Simulation summary

Formula  Space group  Case  Theory  Remark  Result
PFO* → PF* + O* on Mo(110)  -  -  rev-vdW-DF2  -  O–P distance in the transition state, breaking bond 1.97 Å; magnitude of the imaginary vibrational wavenumber at the saddle point, slab kept rigid 227 cm⁻¹; net Bader charge of the adsorbate at the transition state -1.20 e; zero-point energy contribution to the forward activation barrier -0.04 eV
ZrO2:Pb (Pca2₁, 9.38% cation-site substitution, 4.69% of O sites vacant for charge balance)  -  stress-free, one quasi-random Zr29Pb3O61 cell, single domain, axis 1 the long one and 3 along the polarization as counted from fluorite  LDA  not checked against measurements  piezoelectric charge coefficient (d33) -4.5 pm/V; piezoelectric charge coefficient (d31) 0.8 pm/V; piezoelectric charge coefficient (d32) -8.1 pm/V; piezoelectric charge coefficient (d15) -2.2 pm/V; piezoelectric charge coefficient (d24) 10.1 pm/V; thin-film piezoelectric coefficient d33,f along c, substrate-clamped -6.58 pm/V
2H-Se2W  -  phosphorus atom occupying a selenium lattice site, 2H polytype, at the measured lattice, charge -1, atom: Se with 3 W at 2.52 Å, 3.3 Å from the defect  r²SCAN  -  ground-state Bader charge of Se -0.55 e; change in Se Bader charge relative to the perfect crystal -0.01 e
R3m InGaZnO4 with 11.1% of the In atoms replaced by W (1.4×10²¹ cm⁻³)  -  crystal with Ga and Zn in separate layers, periodic array of neutral dopants, at the undoped r2SCAN lattice, site symmetry m, no spin-orbit coupling  LAK on r2SCAN geometries  not checked against measurements; dopant states pin the Fermi level, so the carrier count is an estimate  total spin moment per impurity 2.71 μB; local magnetic moment of W 2.09 μB; local magnetic moment on the neighbors of W 0.03 μB
CHNH* → CH* + NH* on Si-terminated PtSi(011) (lattice parameters b < a < c)  -  -  harmonic transition-state theory on rev-vdW-DF2  this method missed its lab check on barriers; the surface itself rearranges  base-10 logarithm of the per-site reverse rate constant in s⁻¹ at 300 °C and unit coverages 2.5
pair of neutral O and Ca atoms in vacuum  -  lowest electronic state found, positive if the Ca end is positive  scalar-relativistic r2SCAN  -  dipole moment μ at an interatomic distance of 0.8 Å -0.11 D; dipole moment μ at an interatomic distance of 0.9 Å 0.49 D; dipole moment μ at an interatomic distance of 1 Å 0.91 D; dipole moment μ at an interatomic distance of 1.1 Å 1.28 D; dipole moment μ at an interatomic distance of 1.2 Å 1.99 D; dipole moment μ at an interatomic distance of 1.3 Å 3.25 D
Σ3 (110) twist grain boundary in bcc Nb  -  -  r²SCAN  not checked against measurements  work of separation relative to the crystal's relaxed free surfaces 4.20 J/m²; work of separation of the perfect crystal along the grain boundary planes 4.45 J/m²
bare Ag(111) surface  -  ordered monolayer of the phosphonic acid C8H19O3P (R-PO(OH)2 → RPO3H* + ½ H2, R = octyl), 3.97 molecules per nm², 2 per cell  rev-vdW-DF2  this kind of calculation missed its lab check; such changes were mostly too negative  change in work function after coating (Δφ) -0.55 eV
CH3C(O)CHO(ads) on Cu(111)  -  -  rev-vdW-DF2  -  change in zero-point energy upon adsorption 0.04 eV; total net Bader charge summed over the adsorbate atoms -0.88 e; adsorption-induced work function shift Δφ for a surface area of 0.9 nm² per adsorbate -0.37 eV; top harmonic vibrational frequency of the adsorbed species 3027 cm⁻¹
third intermediate in the aqueous cleavage of the Si-O bond of SiF3-OB(OH)2 (a cluster model of borosilicate glass) by H3PO4  -  3 further explicit waters, etchant at 1 mol/L, associative path; at this point: adduct  B3LYP-D4/C-PCM  -  Si–O(leaving group) distance 1.917 Å
NZr  Fm-3m, No. 225  tungsten at an interstitial site  r²SCAN  not checked against measurements  W defect formation energy (reference: elemental bulk W) 10.73 eV
bare Si(100) slab with buckled Si–Si dimers in p(2×2) periodicity  -  reaction AsH3 → AsH2* + H*, 1.18 nm² cell, gas at 10 Pa  transition-state theory on optB88-vdW//r2SCAN+rVV10  r2SCAN+rVV10 missed its lab check on sticking probabilities; a lower path may exist  Arrhenius activation energy of the surface reaction starting from the adsorbed state at 250 °C 0.19 eV; base-10 logarithm of the unimolecular rate constant from the adsorbed state in s⁻¹ at 250 °C 10.6; log k_b (base 10, backward reaction, s⁻¹) at 250 °C -1.0; log10 of the reaction probability per surface collision at 250 °C 0.0
gas-phase dissociative electron attachment e⁻ + Ni(allyl)2 → Ni(allyl) + allyl⁻  -  -  B2GP-PLYP-D3(BJ)//ωB97X-D3(BJ)  not checked against measurements  thermochemical onset at 0 K 3.45 eV
Hf0.5Zr0.5O2:Mg (Pca2₁, 3.12% cation-site substitution, 1.56% of O sites vacant for charge balance)  -  (001) film at -3% biaxial strain, one quasi-random Zr16Hf15MgO63 cell, single domain, axis 1 the long one and 3 along the polarization as counted from fluorite  PBEsol  not checked against measurements  elastic stiffness coefficient c44 (Voigt notation) 83 GPa; elastic stiffness coefficient c55 (Voigt notation) 94 GPa; elastic stiffness coefficient c66 (Voigt notation) 138 GPa
Σ9 (221)[1-10] symmetric tilt grain boundary in rock-salt TiN  -  -  r²SCAN  -  closest N-N approach 2.72 Å; shortest N-Ti contact 1.94 Å; closest Ti-Ti approach 2.74 Å
pair of neutral S and Kr atoms in vacuum  -  lowest electronic state found, relative to the separate atoms  scalar-relativistic PBE0  not checked against measurements  interatomic potential energy U(r) at r = 0.5 Å 1155.3 eV; interatomic potential energy U(r) at r = 0.6 Å 647.1 eV; interatomic potential energy U(r) at r = 0.7 Å 395.1 eV; interatomic potential energy U(r) at r = 0.8 Å 258.9 eV; interatomic potential energy U(r) at r = 0.9 Å 174.2 eV; interatomic potential energy U(r) at r = 1 Å 117.0 eV